First-principles data

The 197Au Mössbauer effect in AuSrBaSi₃ (#69) was studied in DFT-r2SCAN, where its quadrupole splitting (Au) equals 4.56 mm/s, its field gradient Vzz (Au) equals 42.8 ×10²¹ V/m² and its field gradient's asymmetry (Au) equals 0.17. Within DFT-r2SCAN, MgPt₃S₆O₂₄ (#146) (absolute temperature 300 K) is found to have a lattice thermal conductivity within one 100 nm grain (a) of 1.1 W/(m K), a lattice thermal conductivity within one 100 nm grain (b) of 1.1 W/(m K) and a lattice thermal conductivity within one 100 nm grain (c) of 0.95 W/(m K). Within r²SCAN with HSE06 band edges, Mn_Ta in TaNdNaKO₅ (#129) (in the growth regime where the defect forms most readily) (remark: further charges may be stable) is found to have a formation energy with Fermi level in mid gap of 0.17 eV. PtSr₆P₂N (#14) was studied in r²SCAN+rVV10, where its volume equals 29 Å³/atom. Within DFT-r2SCAN, the 197Au Mössbauer effect in AuCu₈Ni₂ (#12) is found to have a quadrupole splitting (Au) of 0.33 mm/s, a field gradient Vzz (Au) of 2.77 ×10²¹ V/m² and a field gradient's asymmetry (Au) of 0.89. Positive charge carriers (holes) in Hg₅SeS₄ (#156) was studied in r²SCAN + spin-orbit coupling (remark: The undoped crystal's own electrons and holes change the coefficient by 10 μV/K or more up to 10¹⁹ per cm³ at 300 K, up to 10²⁰ at 600 K and up to 10²⁰ at 900 K, and the second set's often at heavier doping and lower temperature too. Those values, of which some even have their sign reversed, hang on the gap, and on giving electrons and holes the same relaxation time. r2SCAN can close a real gap), where its Seebeck coefficient at 300 K (doping 1e+19 per cm³) equals 9 μV/K. Within r²SCAN+rVV10, Ho6FeSb2 (P-62m) is found to have an energy above hull of 11 meV/atom. Within r²SCAN + spin-orbit coupling, Ru₁₀MnNb₅B₄ (#83) is found to have a magnetic anisotropy constant of -0.018 MJ/m³ and a magnetic anisotropy energy of -0.029 meV per magnetic atom. An Al_Ge-P_Ge pair in hexagonal GeO₂ was studied in DFT-r2SCAN, where its transition level above valence band (+1/0) equals 0.23 eV. Ba₃Te₂Se (#164) was studied in HSE06 + spin-orbit coupling, where its undoped conductivity over relaxation time (a, 900 K) equals 2.1e-05 ×10¹⁸ per Ω m s and its undoped conductivity over relaxation time (c, 900 K) equals 1.7e-05 ×10¹⁸ per Ω m s. Within r²SCAN+rVV10, hexagonal SrAs (101̄0) on top of hexagonal CaTa₄O₁₁ (101̄2) is found to have a work of separation of 1.48 J/m² and an interface dipole of -0.32 eV. Cl on O's site in ZnTa2O6 (P42/mnm) (site 4f at 0.31 0.31 0, in the growth that favours it most) was studied in r²SCAN with HSE06 band edges (remark: further charges may be stable), where its formation energy with Fermi level at valence band top (charge +1) equals -1.37 eV. Within r²SCAN with HSE06 band edges, Al_Ti in fresnoite (TiBa₂Si₂O₈) is found to have a unpaired electrons (charge +1) of 0.00. Within DFT-HSE06, NiSr₂O₄ (#227) is found to have a sizes of the largest moments within atomic spheres (Ni) of 2.17 μB and a sizes of the largest moments within atomic spheres (O) of 0.41 μB. Electrons in CaSnS2 (P21/m) was studied in HSE06 + spin-orbit coupling, where its highest power factor over relaxation time (300 K) equals 3.1 ×10¹⁰ W/(m K² s) and its highest power factor over relaxation time (600 K) equals 9.7 ×10¹⁰ W/(m K² s). Within r²SCAN + spin-orbit coupling, electron carriers in Sn₂Sb₂Te₄S (#164) (remark: The undoped crystal's own electrons and holes change the coefficient by 10 μV/K or more up to 10¹⁸ per cm³ at 300 K, up to 10¹⁹ at 600 K and up to 10²⁰ at 900 K, and the second set's often at heavier doping and lower temperature too. Those values, of which some even have their sign reversed, hang on the gap, and on giving electrons and holes the same relaxation time. r2SCAN usually makes a gap too narrow. HSE06 gives these bands a gap of 0.11 eV) is found to have a Seebeck coefficient at 600 K (doping 1e+21 per cm³) of -88 μV/K. The 193Ir Mössbauer effect in IrCdBa₂O₆ (#225) was studied in DFT-r2SCAN, where its quadrupole splitting (Ir) equals 0.00 mm/s, its field gradient Vzz (Ir) equals 0.031 ×10²¹ V/m² and its field gradient's asymmetry (Ir) equals 0.00. Within DFT-r2SCAN, a Si_As-Zn_Ga pair in GaAs is found to have a binding energy (positive if they attract) (Si_As(-1) + Zn_Ga(-1) → Si_As–Zn_Ga(-2)) of -0.56 eV. Within DFT-r2SCAN, Pt₂Ni₃Ti₃ (#47) is found to have a field gradient Vzz (Pt) of -7.68 ×10²¹ V/m² and a field gradient's asymmetry (Pt) of 0.27. Zn4B6O13 (I-43m) (at 600 K) was studied in DFT-r2SCAN, where its frequency below which heat is carried (50%) equals 77 cm-1 and its frequency below which heat is carried (90%) equals 398 cm-1. Within DFT-r2SCAN, OsSnLi₄O₆ (#5) is found to have a mean electron mass of 7.70 m_e. The 193Ir Mössbauer spectrum of Ag3IrBr7 (Cm) was studied in r²SCAN+rVV10, where its quadrupole splitting (Ir) equals 1.30 mm/s, its field gradient Vzz (Ir) equals 8.42 ×10²¹ V/m² and its field gradient's asymmetry (Ir) equals 0.04. A substitutional manganese impurity at the yttrium site in Gd2S3-type yttrium sesquioxide (site 4c at 0.26 0.25 0.95, in the growth that favours it most) was studied in r²SCAN with HSE06 band edges (remark: further charges may be stable), where its formation energy with Fermi level at valence band top (charge +4) equals -1.57 eV, its formation energy with Fermi level at valence band top (charge +3) equals -1.80 eV, its formation energy with Fermi level at valence band top (charge +2) equals -1.38 eV and its formation energy with Fermi level at valence band top (charge 0) equals 1.68 eV. Within DFT-r2SCAN, MnP-type RhSi is found to have a thermal expansion at 300 K (b) of 19.8 ppm/K and a thermal expansion at 300 K (c) of -0.7 ppm/K. Within HSE06 + spin-orbit coupling, electron carriers in Os₃MgB₄ (#63) is found to have a Seebeck coefficient at 300 K (doping 1e+18 per cm³) of 0 μV/K, a Seebeck coefficient at 300 K (doping 1e+19 per cm³) of 0 μV/K and a Seebeck coefficient at 300 K (doping 1e+21 per cm³) of 3 μV/K. La2ReOs2B5 (C2) was studied in DFT-r2SCAN, where its field gradient Vzz (Os) equals -12.7 ×10²¹ V/m², its field gradient's asymmetry (Os) equals 0.82, its quadrupole coupling size (Os) equals 263 MHz and its highest NQR line (Os) equals 146 MHz. MoTl₂I₄Cl₂ (#2) was studied in r²SCAN+U+rVV10 shifted to the HSE06 gap, where its direct absorption at 589 nm equals 4.2 per μm. CuLaSrSe₂S (#63) was studied in r²SCAN+rVV10 and r²SCAN, where its hole polaron mass equals 1.9 m_e. TiAg₂SrS₄ (#23) was studied in DFT-r2SCAN, where its electron polaron mass equals 1.3 m_e. Within r²SCAN with hybrid band edges, the interface between amorphous Ti₀.₉Al₀.₁O₁.₉₅ and 1L molybdenum disulfide (remark: a learned potential made the glass; this method failed its lab check) is found to have an electron barrier of 0.434 eV. Within DFT-r2SCAN, amorphous silica covered by Ni₃Y (remark: a learned potential made the glass) is found to have a unrelaxed work of separation of 1.672 J/m². Within r²SCAN + spin-orbit coupling, GaCoHf₄ (#97) is found to have a magnetic anisotropy constant of -0.35 MJ/m³ and a magnetic anisotropy energy of -0.24 meV per magnetic atom.